Calculated properties

InPS4 (space group C2221, orthorhombic) by r2SCAN+rVV10 => V_zz at the In nucleus -11.5 ×10²¹ V/m², asymmetry parameter η of the In EFG tensor 0.49, magnitude of the In quadrupole coupling constant 214 MHz, position of the highest-frequency peak in the indium NQR spectrum 34.9 MHz, V_zz at the P nucleus -0.50 ×10²¹ V/m², asymmetry parameter η of the P EFG tensor 0.50
F3Li3NiO (space group P4/mmm, tetragonal) by r2SCAN+U => V_zz at the Ni nucleus 10.3 ×10²¹ V/m², asymmetry parameter η of the Ni EFG tensor 0.01, magnitude of the Ni quadrupole coupling constant 40.3 MHz, position of the highest-frequency peak in the nickel NQR spectrum 20.2 MHz, V_zz at the O nucleus -6.56 ×10²¹ V/m², asymmetry parameter η of the O EFG tensor 0.05
Sr5Rh (space group Pmma) by r2SCAN meta-GGA => V_zz at the Rh nucleus 2.52 ×10²¹ V/m², asymmetry parameter η of the Rh EFG tensor 0.16
CaNi4P2 (space group P42/mnm) by r2SCAN meta-GGA => V_zz at the Ca nucleus -1.76 ×10²¹ V/m², asymmetry parameter η of the Ca EFG tensor 0.15, magnitude of the Ca quadrupole coupling constant 1.74 MHz, position of the highest-frequency peak in the calcium NQR spectrum 0.372 MHz, V_zz at the Ni nucleus -1.79 ×10²¹ V/m², asymmetry parameter η of the Ni EFG tensor 0.69
AlNiPt2Zn2Zr3 (space group Amm2, orthorhombic) by r2SCAN meta-GGA => V_zz at the Ni nucleus -2.17 ×10²¹ V/m², asymmetry parameter η of the Ni EFG tensor 0.90, magnitude of the Ni quadrupole coupling constant 8.50 MHz, position of the highest-frequency peak in the nickel NQR spectrum 4.78 MHz, V_zz at the Zn nucleus 1.00 ×10²¹ V/m², asymmetry parameter η of the Zn EFG tensor 0.78
Al3Au2RhZr3 (space group P-62m, hexagonal) by r2SCAN meta-GGA => V_zz at the Al nucleus -1.25 ×10²¹ V/m², asymmetry parameter η of the Al EFG tensor 0.41, magnitude of the Al quadrupole coupling constant 4.41 MHz, position of the highest-frequency peak in the aluminum NQR spectrum 1.28 MHz
Dy3(SeO3)4F (space group P63mc) by r2SCAN meta-GGA => V_zz at the F nucleus -3.33 ×10²¹ V/m², asymmetry parameter η of the F EFG tensor 0.00
BiCs2Tl3 (space group C2/c, monoclinic) by r2SCAN meta-GGA => V_zz at the Cs nucleus 3.36 ×10²¹ V/m², asymmetry parameter η of the Cs EFG tensor 0.98, magnitude of the Cs quadrupole coupling constant 0.279 MHz, position of the highest-frequency peak in the cesium NQR spectrum 0.054 MHz, V_zz at the Bi nucleus -36.0 ×10²¹ V/m², asymmetry parameter η of the Bi EFG tensor 0.74